DFT results

## Ca$_{2}$NI (R$\bar{3}$m), (10$\bar{1}$7) surface
r2SCAN+rVV10 results
E$_{surf}$: 0.52 J m⁻²

## SrAl2As2O7 (R32), (10-11) surface
DFT-r2SCAN results
E$_{surf}$: 0.76 J m⁻²

## Mn$_{8}$Ge (I4/mmm), (100) surface
DFT-r2SCAN results
E$_{surf}$: 1.66 J m⁻²

## Y3C2 (C2/m), (10-1) surface
DFT-r2SCAN results
E$_{surf}$: 0.99 J m⁻²

## MgZn$_{2}$Te$_{3}$ (Cc), (33$\bar{1}$) surface
DFT-r2SCAN results
E$_{surf}$: 0.33 J m⁻²

## kesterite Cu$_{2}$BeSnSe$_{4}$, (110) surface
DFT-r2SCAN results
remark: may be polar
E$_{surf}$: 0.50 J m⁻²

## Zr$_{2}$Ni$_{3}$Ga$_{5}$ (Cmc2$_{1}$), (021) surface, no spin
DFT-r2SCAN results
E$_{surf}$: 1.72 J m⁻²

## Mo6Fe7 (R-3m), (02-21) surface
DFT-r2SCAN results
E$_{surf}$: 2.77 J m⁻²

## CdSnSb2 (I-42d), (103) surface
r2SCAN+rVV10 results
E$_{surf}$: 0.62 J m⁻²

## Fe$_{2}$Co$_{5}$ (C2/m), (20$\bar{3}$) surface
DFT-r2SCAN results
E$_{surf}$: 2.55 J m⁻²

## Ni$_{2}$Ga (P6$_{3}$/mmc), (11$\bar{2}$2) surface, no spin
DFT-r2SCAN results
E$_{surf}$: 2.02 J m⁻²

## FeRh$_{6}$B$_{3}$ (Cmc2$_{1}$), (111) surface
DFT-r2SCAN results
E$_{surf}$: 2.19 J m⁻²

## CrNiP (Pnma), (210) surface
DFT-r2SCAN results
E$_{surf}$: 1.43 J m⁻²

## Ag$_{4}$Hg$_{3}$Sn$_{2}$Se$_{9}$ (P1), (010) surface
r2SCAN+rVV10 results
remark: perhaps lowered by a distortion
E$_{surf}$: 0.37 J m⁻²

## Ag$_{2}$ZrTeO$_{6}$ (R$\bar{3}$), (20$\bar{2}$5) surface
DFT-r2SCAN results
E$_{surf}$: 1.14 J m⁻²

## EuSnI$_{4}$ (P2$_{1}$), (102) surface
DFT-r2SCAN results
remark: perhaps lowered by a distortion
E$_{surf}$: 0.12 J m⁻²

## Cu2InAlSe3S (P1), (11-1) surface
DFT-r2SCAN results
E$_{surf}$: 0.47 J m⁻²

## Ti$_{3}$Nb$_{2}$Ge$_{3}$ (P6$_{3}$/mcm), (10$\bar{1}$0) surface
DFT-r2SCAN results
E$_{surf}$: 2.03 J m⁻²

## K$_{2}$Pb$_{2}$Se$_{3}$ (C2/c), (20$\bar{1}$) surface
r2SCAN+rVV10 results
E$_{surf}$: 0.27 J m⁻²

## Zr7Ir3 (P63mc), (11-20) surface
DFT-r2SCAN results
E$_{surf}$: 1.80 J m⁻²

## MgGa$_{2}$GeN$_{4}$ (I$\bar{4}$2m), (110) surface
DFT-r2SCAN results
E$_{surf}$: 1.99 J m⁻²

## GaAl(PO4)2 (C2), (001) surface
DFT-r2SCAN results
E$_{surf}$: 1.32 J m⁻²

## ZnInAsSe (P-4m2), (114) surface
r2SCAN+rVV10 results
E$_{surf}$: 0.64 J m⁻²

## TiMnFe4 (F-43m), (311) surface
DFT-r2SCAN results
E$_{surf}$: 2.28 J m⁻²